formula	symmetry	case	theory	remark	result
Ta3VW4	Cmmm	-	r2SCAN	-	bulk resistivity at room temperature 8.4 μΩ-cm
In2GaAlP3Sb	Cm	-2% biaxial strain in the (001) plane	HSE06	without LO-TO splitting	highest-frequency Γ mode without LO–TO splitting 401 1/cm